DFT results

When Ga2InP2As (Imm2) (-2.4% uniaxial strain along [100]) is calculated with DFT (PBEsol), the energy relative to the unstrained cell is 4.643 meV/atom and the uniaxial stress, positive in tension is -2.784 GPa. We ran DFT-LDA on C (carbon) (R-3m, no. 166) (uniaxial [11-20] strain of -1%) and found that its energy relative to the unstrained cell is 2.814 meV/atom and its uniaxial stress, positive in tension is -10.56 GPa. When NbW3S8 (P-6m2, no. 187) ((0001)-plane biaxial strain: +1.2%) is calculated with GFN1-xTB (tight binding), the energy relative to the unstrained cell is 3.308 meV/atom and the mean in-plane stress, positive in tension is 2.459 GPa. We ran r2SCAN meta-GGA on B3V3N8 (P-6) (-1.5% uniaxial strain along [1-100]) and found that its energy relative to the unstrained cell is 1.700 meV/atom and its uniaxial stress, positive in tension is -3.546 GPa. We ran PET-OMat-S (machine-learned potential) on Sc3Al2N5 (R-3m, no. 166) (uniaxial [11-20] strain of +1.5%) and found that its energy relative to the unstrained cell is 2.428 meV/atom and its uniaxial stress, positive in tension is 4.936 GPa. When InAl3O6 (Cm, no. 8) ((100)-plane biaxial strain: -1.5%) is calculated with PET-OMat-S (machine-learned potential), the energy relative to the unstrained cell is 4.258 meV/atom and the mean in-plane stress, positive in tension is -4.181 GPa. When Na3LiS4 (P3m1, no. 156) ((0001)-plane biaxial strain: +2%, cell clamped out of plane) is calculated with PBEsol+D3(BJ), the energy relative to the unstrained cell is 4.443 meV/atom and the mean in-plane stress, positive in tension is 1.700 GPa. We ran r2SCAN meta-GGA on Sn2Si3Ge5 (Imm2, no. 44) (uniaxial [010] strain of +3%) and found that its energy relative to the unstrained cell is 8.019 meV/atom and its uniaxial stress, positive in tension is 3.619 GPa. We ran DFT (PBEsol) on In2BSbAs2 (Imm2) (-2.25% biaxial strain in the (001) plane) and found that its energy relative to the unstrained cell is 8.501 meV/atom and its mean in-plane stress, positive in tension is -2.523 GPa. We ran DFT (PBEsol) on Hf3TiO8 (Immm) (-3% uniaxial strain along [100]) (remark: doubtful) and found that its energy relative to the unstrained cell is 13.90 meV/atom. We ran rigid-ion Morse (force field) on Sr2ZrTiO6 (I4/m, no. 87) ((100)-plane biaxial strain: +1.5%, cell clamped out of plane) and found that its energy relative to the unstrained cell is 6.971 meV/atom and its mean in-plane stress, positive in tension is 5.462 GPa. We ran DFT-LDA on Ge2CO2 (I-4m2, no. 119) ((001)-plane biaxial strain: +1%) and found that its energy relative to the unstrained cell is 1.991 meV/atom and its mean in-plane stress, positive in tension is 2.839 GPa. We ran PET-OMat-S (machine-learned potential) on Si8C3Ge5 (Cm) (+2.4% biaxial strain in the (001) plane) and found that its energy relative to the unstrained cell is 12.26 meV/atom and its mean in-plane stress, positive in tension is 4.591 GPa. When Bi2Se3O10 (C2/c) (-2.4% biaxial strain in the (001) plane) is calculated with DFT (PBE), the energy relative to the unstrained cell is 3.893 meV/atom and the mean in-plane stress, positive in tension is -1.383 GPa. When BaCaSb4O12 (P-31m, no. 162) ((0001)-plane biaxial strain: +1.6%) is calculated with DFT (PBE), the energy relative to the unstrained cell is 5.821 meV/atom and the mean in-plane stress, positive in tension is 3.679 GPa. We ran MACE-MPA-0 (machine-learned potential) on CoZnTe2 (P3m1, no. 156) ((11-20)-plane biaxial strain: +1.5%) and found that its energy relative to the unstrained cell is 2.579 meV/atom and its mean in-plane stress, positive in tension is 1.047 GPa. We ran SevenNet-l3i5 (machine-learned potential) on YSc2InN4 (I-4m2, no. 119) ((001)-plane biaxial strain: +2.25%) and found that its energy relative to the unstrained cell is 11.70 meV/atom and its mean in-plane stress, positive in tension is 6.233 GPa. When a free-standing 2D crystal of InGaSSe (biaxial in-plane strain ε = -0.5%) is calculated with PET-OMat-S (machine-learned potential), the energy relative to the unstrained cell is 0.383 meV/atom and the mean in-plane stress, positive in tension is -0.385 N/m. When TiNiSi2 (P4/mmm, no. 123) ((001)-plane biaxial strain: -1.5%) is calculated with PET-OMat-S (machine-learned potential), the energy relative to the unstrained cell is 4.177 meV/atom and the mean in-plane stress, positive in tension is -3.617 GPa. We ran DFT (PBEsol) on MgCdZnO3 (P3m1, no. 156) ((0001)-plane biaxial strain: +0.5%) and found that its energy relative to the unstrained cell is 0.290 meV/atom and its mean in-plane stress, positive in tension is 0.708 GPa. We ran PET-OMat-S (machine-learned potential) on In2AlAs2Sb (Imm2, no. 44) ((010)-plane biaxial strain: -2.4%) and found that its energy relative to the unstrained cell is 10.62 meV/atom and its mean in-plane stress, positive in tension is -2.397 GPa. When Ge3Si3N8 (P-6, no. 174) (under uniaxial strain of -3% in the [11-20] direction, other dimensions fixed) is calculated with PET-MAD-S 1.6+D3(BJ) (machine-learned potential), the energy relative to the unstrained cell is 11.55 meV/atom and the uniaxial stress, positive in tension is -10.95 GPa. When GeSi2O6 (C222, no. 21) ((100)-plane biaxial strain: +1.2%) is calculated with r2SCAN meta-GGA, the energy relative to the unstrained cell is 2.347 meV/atom and the mean in-plane stress, positive in tension is 2.161 GPa. We ran DFT (PBEsol) on Na5Cl4Br (R-3m, no. 166) ((0001)-plane biaxial strain: -2.25%) and found that its energy relative to the unstrained cell is 3.970 meV/atom and its mean in-plane stress, positive in tension is -1.059 GPa. We ran DFT (PBEsol) on α-HGaO2 (Pnma) (-0.75% uniaxial strain along [010]) and found that its energy relative to the unstrained cell is 0.400 meV/atom and its uniaxial stress, positive in tension is -2.094 GPa. When ZnS (zinc sulfide) (P3m1, no. 156) (under uniaxial strain of -3.6% in the [0001] direction, other dimensions fixed) is calculated with Stillinger-Weber (force field), the energy relative to the unstrained cell is 12.40 meV/atom and the uniaxial stress, positive in tension is -6.642 GPa. When β-Ag2Te (P21/c) (+1.6% biaxial strain in the (010) plane) is calculated with r2SCAN meta-GGA, the energy relative to the unstrained cell is 3.474 meV/atom and the mean in-plane stress, positive in tension is 1.494 GPa. When CdZnO2 (P3m1, no. 156) (uniaxial [0001] strain of +0.75%) is calculated with DFT (PBEsol), the energy relative to the unstrained cell is 0.255 meV/atom and the uniaxial stress, positive in tension is 0.858 GPa. We ran DFT (PBE) on a sheet of PbSnO2 (+1.6% biaxial strain in its plane) (remark: doubtful) and found that its energy relative to the unstrained cell is 3.364 meV/atom. We ran PET-OMAD-S (machine-learned potential) on GaAlN2 (P3m1, no. 156) ((0001)-plane biaxial strain: -0.8%) and found that its energy relative to the unstrained cell is 1.884 meV/atom and its mean in-plane stress, positive in tension is -3.496 GPa. We ran PBE+D3(BJ) on HfSSe (P2_1/m, no. 11) (uniaxial [001] strain of -0.8%) and found that its energy relative to the unstrained cell is 0.608 meV/atom and its uniaxial stress, positive in tension is -0.996 GPa. We ran revTPSS on Na2HCl (R-3m, no. 166) ((0001)-plane biaxial strain: +3%) and found that its energy relative to the unstrained cell is 4.309 meV/atom and its mean in-plane stress, positive in tension is 1.317 GPa.